First-principles data

CrRh4, (110)-oriented film, about 13 Å thick ({210} on the underlying cubic axes), with Cu for the outermost Rh by r2SCAN -> work function 4.61 eV
Ti2TaGe2 (P4/mbm), (100) facet, 6.8 Å film by PBEsol -> work function 4.18 eV
Ti2Pd2Ag, (100) film, about 15 Å thick (on the ordered crystal's own axes), with Cu for the outermost Pd by r2SCAN (remark: doubtful) -> work function 3.72 eV
RuCo4Ni2 (I4mm), (100) facet, 5.0 Å film by BEEF-vdW (remark: doubtful: the cells may differ in a second way, such as a distortion that only some of them made, so their differences needn't come from the stated change) -> work function 4.88 eV
Ag2GaAl4 (R-3m), (11-20) facet, 6.0 Å film by HSE06 -> work function 4.30 eV
Sc4SbTe3 (I4/mmm), (100) facet, 14.5 Å film by r2SCAN+SOC -> work function 3.36 eV
MnFe4Ni (Amm2), (010) facet, 7.1 Å film by HSE06 (remark: doubtful) -> work function 3.57 eV
Hf2NiZnN (P4/nmm), (100) facet, 10.2 Å film by r2SCAN -> work function 3.83 eV
MgAgSn (I4/mmm), (110) facet, 4.5 Å film by r2SCAN+SOC (remark: doubtful) -> work function 3.99 eV
Sb4Se3Te3 (Immm), (010) facet, 6.0 Å film by LDA -> work function 4.28 eV
ReB2-type ruthenium diboride, (10-10) facet, 10.0 Å film by PBEsol -> work function 5.06 eV
RhCo8 (I4/mmm), (100) surface, 14.9 Å film by HSE06 (remark: doubtful) -> work function 4.41 eV
LaPtAuAl2, (100)-oriented film, about 9 Å thick (on the ordered crystal's own axes), with Cd for the outermost Al by HSE06 -> work function 3.82 eV
MgSc5Ir4 (P4/mmm), (101) facet, 12.3 Å film by r2SCAN -> work function 3.71 eV
Hf2PdCu (P4/mmm), (110) facet, 4.6 Å film by PBEsol -> work function 4.06 eV
Zr4Ag (I4/m), (110) facet, 10.0 Å film by r2SCAN -> work function 3.32 eV